Calculated properties

compound & case & functional & remark & result \\
\hline
V_O + N near the interface of a-Al$_{2}$O$_{3}$ on a-InGa$_{3}$Zn$_{2}$O$_{8}$ & a-Al$_{2}$O$_{3}$ side of interface 1, d = 1.2 Å & TASK & one site in one model; the glass itself may hold the carrier; the same calculation in HSE06 missed its lab check & ε(+2/+1) − E$_{VBM}$, a-InGa$_{3}$Zn$_{2}$O$_{8}$ 0.55 eV; ε(+1/0) − E$_{VBM}$, a-InGa$_{3}$Zn$_{2}$O$_{8}$ 0.62 eV; ε(0/-1) − E$_{VBM}$, a-InGa$_{3}$Zn$_{2}$O$_{8}$ 0.99 eV \\
defect complex V_O + 2 H near the heterointerface of an amorphous HfO$_{2}$ film on amorphous InGa$_{3}$Zn$_{2}$O$_{8}$ & a-InGa$_{3}$Zn$_{2}$O$_{8}$ side of interface 1, d = 1.4 Å & HISS & one site in one model; the glass itself may hold the carrier; the passivant doesn't stay bonded at the defect; includes a wider rearrangement of the stack; the same calculation in HSE06 missed its lab check & ε(+4/+2) − E$_{VBM}$, a-InGa$_{3}$Zn$_{2}$O$_{8}$ 3.64 eV \\